According to r2SCAN+rVV10, the reaction C5H5* + H* → CpH (ligand's removal by adsorbed hydrogen; following CpH → C5H5* + H*) on bare Cu(111) (0.88 nm² cell) has a R(H-C) in the transition-state geometry, new bond of 1.47 angstrom, a length of the shortest of 3 scissile H–Cu bonds in the TS geometry of 1.67 angstrom, a TS bond length r(H–Cu), longest of 3 bonds broken in the reaction of 3.13 angstrom, a length of the shortest of 5 scissile C–Cu bonds in the TS geometry of 2.16 angstrom, a TS bond length r(C–Cu), longest of 5 bonds broken in the reaction of 2.99 angstrom and a lower-bound estimate of the transition structure's imaginary frequency of 1138 1/cm. According to r2SCAN+rVV10, the reaction O-H* + LaCp3 → O-La(C5H5)2* + CpH (first ligand exchange) on α-Al2O3(0001) bearing 15.3 bridging OH per nm² (hydroxylated) (1.37 nm² cell) has a saddle-point distance R(H···C) of the bond formed in the reaction of 1.35 angstrom, a saddle-point distance R(La···O) of the bond formed in the reaction of 2.57 angstrom, a TS bond length of the scissile O-H bond of 1.36 angstrom, a La-C distance at the transition state (a bond that the reaction breaks, shortest of 5) of 2.83 Å, a La-C distance at the transition state (a bond that the reaction breaks, longest of 5) of 4.05 Å and a lower bound on the imaginary barrier frequency ω‡ of 1091 1/cm. At the r2SCAN+rVV10 level, the reaction H2(g) + CH3* → H* + CH4(g) (exchange with a surface group; the molecule's H atom bonds to the surface group's C atom, and the rest of the molecule stays on the surface) at a surface In atom on otherwise clean InP(110) (a neighbouring P bears H, 1.47 nm² cell) shows a R(H-C) in the transition-state geometry, new bond of 1.47 angstrom, a R(H-H) in the transition-state geometry, bond broken of 0.99 angstrom, a d(In–C) at the TS (bond cleaved) of 2.38 angstrom and a lower-bound estimate of the transition structure's imaginary frequency of 1089 1/cm.